Computed values

When cubic YPd6O8 (yttrium palladium oxide) [Fm-3m] is calculated with r2SCAN, the G is 34 GPa and the E-modulus is 94 GPa.
When orthorhombic NaCuSe (sodium copper selenide) [Pnma] is calculated with r2SCAN, the G is 8 GPa and the E-modulus is 21 GPa.
When monoclinic NaMo2O4F5 [C2] is calculated with HSE06+D3, the calculated bandgap energy is 5.40 eV.
When Sr2SnGe3(PO4)6 [Cm] is calculated with PBEsol, the ρ is 4.07 g/cm³ and the decomposition energy (negative if stable) is 6 meV/atom.
When scheelite-type SrMoO4 [I41/a] is calculated with r2SCAN, the G is 36 GPa and the E-modulus is 92 GPa. In the lab, SrMoO4 (I41/a) shows a shear modulus of 33 GPa and a Young's modulus of 87 GPa.
When monoclinic K12Ti12TeS29 [C2] is calculated with r²SCANh, the calculated electronic band gap Eg with SOC included is 1.92 eV, the ρ is 2.63 g/cm³ and the decomposition energy (negative if stable) is 39 meV/atom.
When Ni on Cu's site in LiCuAl2S4 [I-4] is calculated with r²SCAN, against HSE06's band edges, the donor ionization energy is 2.49 eV, the acceptor energy level EA measured from the top of the valence band is 2.90 eV, the deepest defect level measured from the nearest band edge is 1.14 eV, the photon energy at the acceptor emission maximum is 2.22 eV and the classical barrier for nonradiative carrier capture is 4.60 eV.
We ran r2SCAN on rhombohedral Pt14PTe13 [R3] and found that its E_form is -0.37 eV per atom.
When HfGeO4 [I41/amd] is calculated with HSE06, the E_form is -2.67 eV per atom.
We ran r²SCAN+rVV10 on the (116) facet of tetragonal intermetallic VGaAl2 [I4/mmm] and found that its surface energy per unit area is 1.48 J/m2.
We ran HSE06 on hexagonal Ho2Ac(OH)9 [P6_3/m] and found that its E_form is -2.01 eV per atom.
When triclinic Mg16AuZr7O32 (magnesium gold zirconium oxide) [P-1] is calculated with r2SCAN, the V/N is 12.9 Å3/atom.
We ran r²SCAN+rVV10 on trigonal GdIn17SnSe8S9 [P3m1] and found that its V/N is 31.2 Å3/atom.
When Fe2TiGa [Fm-3m] is calculated with r2SCAN, the E_form is -0.19 eV per atom.
We ran r²SCANh on orthorhombic Li2CuSnBS5 [C222_1] and found that its magnetization M is 0.00 Bohr magnetons per atom.
When trigonal Hf35TlSn3GeC28Sb10 [P3] is calculated with r2SCAN, the compression modulus is 76 GPa.
When Dy2O2(CN2) [P-3m1] is calculated with DD-r²SCANH (remark: 4f levels left out), the excess of the smallest direct bandgap over the fundamental bandgap at the DD-r2SCANH level is 0.00 eV.
We ran r2SCAN on triclinic CaPm31N31S [P-1] (remark: 4f moments left out) and found that its magnetization M is 0.00 Bohr magnetons per atom.
When trigonal ordered Ge0.5Si0.5 [P-3m1] is calculated with r2SCAN, the ρ is 3.91 g/cm³, the decomposition energy (negative if stable) is 27 meV/atom and the cohesive energy Ec is 4.24 eV per atom.
When hexagonal intermetallic ThPt2In [P6_3/mmc] is calculated with r2SCAN, the V/N is 21.5 Å3/atom.
When K7Cu5Au24 [Immm] is calculated with r2SCAN, the magnetization M is 0.00 Bohr magnetons per atom.
We ran r2SCAN on the (20-21) facet of dhcp lanthanum and found that its vacuum work function is 3.03 eV. In experiments on La (P63/mmc), the work function is 3.3 eV (thermal work function).
We ran r2SCAN on tetragonal ZnGa2GeP4 [I-42m] and found that its magnetization M is 0.00 Bohr magnetons per atom.
We ran r2SCAN on cubic intermetallic ZrCo4Sn [F-43m] and found that its magnetization M is 1.01 Bohr magnetons per atom.